- rhombohedral La₂NiSi [R3m, No. 160]: r2SCAN interband ε2 at 3 eV 10, interband ε2 at 5 eV 6.6
- tetragonal Pd₉SbTi₂ [P4/mmm, No. 123]: r2SCAN abs(CQ) for Sb 42.9 MHz, highest ν_NQR(Sb) 12.9 MHz
- orthorhombic CsNpO₆Sb [Imma, No. 74]: r2SCAN calculated energy gap 1.69 eV
- orthorhombic OSn [Pbcm, No. 57]: r²SCAN+rVV10 in-plane me* 0.34 m0, electron effective mass for density of states calculations 1.0 m0, effective density of states for electrons at T = 300 K 2.6e+19 per cm³, ΔE to next CB 0.00 eV, hole mass 1.6 m0, in-plane hole mass 1.4 m0
- hexagonal CuPbPr [P6₃/mmc, No. 194]: r2SCAN formation energy from the elements -0.49 eV atom⁻¹
- tetragonal BiNd₂ [I4/mmm, No. 139]: r²SCAN+rVV10 ωp 2.88 eV, RMS Fermi velocity 3.54 ×10⁵ m/s, resistivity–mean free path product (ρλ) 23.9 ×10⁻¹⁶ Ω m², smallest intraband plasma frequency 1.90 eV, max. plasma freq. 3.26 eV, ρ × λ (best axis) 19.7 ×10⁻¹⁶ Ω m²
- monoclinic CdO₈P₂Ti [C2/m, No. 12]: r2SCAN average volume per atom 12.1 Å³ per atom
- monoclinic Li₄MnO₈V₃ [C2/m, No. 12]: r²SCAN+U principal component of the electric field gradient at the manganese site -4.40 ×10²¹ V/m², ηQ(Mn) 0.28, abs(CQ) for Mn 35.1 MHz, highest ν_NQR(Mn) 10.4 MHz